With transition-state theory on HSE06-D3(BJ)//r2SCAN+rVV10 (no better than guessing on published processes), we obtain for the initial uptake of RuO4 with no inhibitor on Si0.5Ge0.5(100), with OH on each dimer's Si and H on its Ge, on alternate sides of the row versus amorphous SiO2 with 4.1 OH per nm² (precursor gas at 10 Pa) (remark: r2SCAN+rVV10 missed its lab check on sticking probabilities; first steps on ideal surfaces, not a film's selectivity; one patch of a glass that a learned potential made; the limits are for a further step that takes 1 s or no time; the slab has a lower form; this approach missed its lab check on selectivity) a lower limit of log10 of the uptake rate on hydroxylated SiGe over that on SiO2 (150 °C) of 13.3, a lower limit of log10 of the uptake rate on hydroxylated SiGe over that on SiO2 (250 °C) of 11.6, a lower limit of log10 of the uptake rate on hydroxylated SiGe over that on SiO2 (350 °C) of 10.3, a upper limit of log10 of the uptake rate on hydroxylated SiGe over that on SiO2 (150 °C) of 25.0, a upper limit of log10 of the uptake rate on hydroxylated SiGe over that on SiO2 (250 °C) of 23.3 and a upper limit of log10 of the uptake rate on hydroxylated SiGe over that on SiO2 (350 °C) of 22.0.